First-principles data

We ran r2SCAN+rVV10 on cubic FeRh(110) on top of cubic GaSb(110) (remark: this method failed a lab check: work of separation) and found that its work of interfacial separation is 2.16 J m⁻².

We ran r2SCAN with HSE06 band edges on ErSb on GaN(000-1) (remark: this method failed its lab check; 4f levels left out) and found that its n-SBH is 0.24 eV and its p-SBH is 2.91 eV.